[r2SCAN+rVV10//rev-vdW-DF2] *CH3CH2I → *C2H5 + *I on PF3*-precovered Ru(0001), 2.9 PF3* nm⁻², 1.02 nm² cell (remark: the same calculation in rev-vdW-DF2 missed its lab check on clean surfaces' barriers): activation barrier from the adsorbed reactant = 0.40 eV, reverse activation barrier from the separately adsorbed products = 2.16 eV, energy of the transition state less that on the clean surface, both relative to the gas = 0.19 eV